With LDA, we obtain for the Zn2Rh2Ba (1 0 0) surface in I4/mmm (11.2 Å thick layer) (remark: doubtful) a density of states within about 0.2 eV of the Fermi level of 0.726 states/eV per atom.
Calculations on a slab model of the (010) surface of Ag2Ba4N (roughly 12 angstroms thick, using the ordered phase's crystallographic axes, outermost barium atoms replaced by lead) with HSE06 yield a density of states within about 0.2 eV of the Fermi level of 0.527 states/eV per atom.